The reaction Si-O + HCl → Si-Cl + H-O of one molecule with one Si-O bond in amorphous silicon oxycarbide with 9% C and no H (modelled as Si42C10O64) (at one 1.65 Å bond picked for a low transition state, with the attacked Si bonded to 3 O and 1 C, and the leaving O to 2 Si at an angle of 92° to the bond) was studied in transition-state theory on r2SCAN+rVV10 (remark: not checked against measurements; the glass is a bond-switching model; the highest of 2 saddles; no tunnelling or back reaction), where its log10 of the frequency factor in s⁻¹ at 25 °C, zero-point term included equals 13.4, its log10 rate coefficient (s⁻¹, molecule already at the bond, 400 °C) equals 7.9, its log10 of the reaction rate per bond in s⁻¹ at 400 °C, in equilibrium with the gas at 1 bar equals 5.0, its log10 of the frequency factor in s⁻¹ at 400 °C, zero-point term included equals 12.9, its log10 rate coefficient (s⁻¹, molecule already at the bond, 900 °C) equals 9.9 and its log10 of the reaction rate per bond in s⁻¹ at 900 °C, in equilibrium with the gas at 1 bar equals 5.5. Mg at the In position in GaInZnO4 (space group R3m) (ordered structure, charge state +1, phonon-carrier scattering neglected, defect concentration 1×10²⁰ cm⁻³, directionally averaged) was studied in r2SCAN + T-matrix and Boltzmann transport (remark: this method missed its lab check on dopants that give free carriers; the defect's scattering is probably a little low; the real, disordered material conducts heat much less well), where its κ_L (300 K, defect IFC perturbation only) equals 18.9 W/m·K. NHN on Ni(111) was studied in r2SCAN+rVV10//rev-vdW-DF2 (remark: the same calculation in rev-vdW-DF2 missed its lab check), where its E_f (vs. NH3(g), H2(g)) equals 2.06 eV. Within DFT (r2SCAN), an In atom (bonded to 6 O; 3.98 Å from the defect) at an O vacancy holding one H (charge -1; as H on metal; the missing O was bonded to 4 In; nearest metals In at 2.1 Å, In at 2.3 Å, In at 2.3 Å, In at 2.6 Å and Ga at 3.1 Å) in amorphous In-Ga-O with In:Ga = 1:1 (remark: not checked against measurements; a learned potential made the glass; it may ionize in a larger cell; metals trap two of the electrons, and in HSE06 such forms are almost never as stable as charge +1; without the cell's charged background, about 0.2 eV higher per unit of positive charge; with the core hole its sign may differ) is found to have an initial-state In 1s core-level binding energy shift relative to the In average in the defect-free film of -0.08 eV and a defect-induced initial-state shift in the In 1s binding energy of the same atom of -0.09 eV. Within hybrid DFT (HSE06), Pt interstitial inside the layer of free-standing monolayer 2H-WSe2 (remark: the same atoms are lower as another defect; not checked against measurements) is found to have a binding energy of the free neutral atom to the sheet (positive if bound) of 0.55 eV. Within optB88-vdW//rev-vdW-DF2, the reaction TiCl4(g) + 13/3 Al(CH3)3(g) + 13/2 H2(g) → Al3Ti(s) + 4/3 AlCl3(g) + 13 CH4(g) (remark: this method missed its lab check, putting depositions too far uphill) is found to have a ZPE-uncorrected reaction energy (electronic energies only) of -8.83 eV, a reaction free energy at 200 °C with each gas at 1 bar of -7.94 eV, a reaction free energy at 300 °C with each gas at 1 bar of -7.98 eV and a reaction free energy at 400 °C with each gas at 1 bar of -7.97 eV. Within DFT (r2SCAN), polar orthorhombic (Pca21) Hf0.5Zr0.5O2 with Ce on 6.25% of the cation sites ((111) film at +2% biaxial strain, one quasi-random Hf15Zr15Ce2O64 cell, uniform polarization reversal with the polar and spacer layers swapping roles) (remark: the same calculation in r2SCAN+rVV10 missed its lab check; another path to the same state is lower; real films switch at far lower fields) is found to have an intrinsic coercive field for forward switching, from the steepest slope of the energy path of 10.1 MV/cm and an E_c,int from the path's maximum slope, backward direction of 10.3 MV/cm. Within HSE06 ΔSCF on r2SCAN+rVV10 geometries, an N atom (bonded to 2 C and Hf) of intact adsorbed HfCp(NMe2)3 on bare m-ZrO2(-111) surface (adsorbed at an areal density of 0.75/nm²) (remark: its lab check passed, but had no case like this) is found to have a N 1s binding energy (referenced to the vacuum level of the adsorbate-free surface, calibrated to one measured line) of 402.49 eV. The reaction Mo(cht)(CO)3 → Mo(cht)(CO)2* + CO* (Mo(cht)(CO)3 = tricarbonyl(cycloheptatriene)molybdenum) at a full inhibitor layer of trimethoxy(propyl)silane (bound by Si(nPr)(OMe)3 → SiC5H13O2* + CH2O* + ½ H2; 2.0 per nm²), less one molecule per cell, on Mo (110), bare (cell footprint 1.54 nm², gas pressure set to 10 Pa) was studied in transition-state theory on r2SCAN+rVV10 (remark: not checked against measurements; a spectator ligand has slipped on or left its metal; a structure isn't fully relaxed; an unconfirmed saddle; the inhibitors move aside, over an unknown barrier; with estimated vibrations), where its log10 of the site-normalised net rate (s⁻¹) at 150 °C, parallel reactions not considered equals 4.2, its log10 of the site-normalised net rate (s⁻¹) at 250 °C, parallel reactions not considered equals 4.1 and its log10 of the site-normalised net rate (s⁻¹) at 350 °C, parallel reactions not considered equals 4.1. Within DFT (r2SCAN), Mg at the coincidence interface of Mo(110) with β-Si3N4(0001) (one solute atom per 1.05 nm², matched at 15:2 surface cells, rotated by 19.5°, Si3N4 strained by 3.6% and 1.5%) (remark: this method missed its lab check; an idealized interface, with no sites tried inside the Si3N4; the fracture surfaces are metastable) is found to have a ΔW_sep per solute atom (Rice-Wang), solute on the Mo fracture surface, negative for embrittlement of 0.14 eV and a W_sep(segregated) − W_sep(clean), solute on the Mo free surface of 0.02 J m⁻². The substitutional Mo-Cl pair (both on Cu sites) in Cu (space group Fm-3m) (108-site cell, d_pair = 4.56 Å, site-to-site distance 4.37 Å, 2 host neighbors in common) was studied in RPBE on rescaled r2SCAN geometries (remark: the same calculation in r2SCAN missed its lab check on indium's pairs in Cu and Ag), where its binding energy E_b (positive values indicate an attractive interaction) equals 0.108 eV. Within DFT (r2SCAN), a Ga atom (neighbours O at 1.78, 1.84 and 1.85 Å; H at 1.67 Å; nearest metal Ga at 2.76 Å; 1.67 Å from the defect) at an O vacancy holding one H (charge +1; as H on metal; the missing O was bonded to 3 Ga; nearest metals Ga at 1.7 Å, Ga at 2.0 Å, Ga at 2.7 Å, Zn at 3.2 Å and Zn at 3.2 Å) in amorphous Ga-Zn-O with Ga:Zn = 1:1 (remark: not checked against measurements; a learned potential made the glass; without the cell's charged background, about 0.2 eV higher per unit of positive charge; with the core hole its sign may differ) is found to have an initial-state Ga 1s core-level binding energy shift relative to the Ga average in the defect-free film of 0.63 eV and a defect-induced initial-state shift in the Ga 1s binding energy of the same atom of 0.52 eV.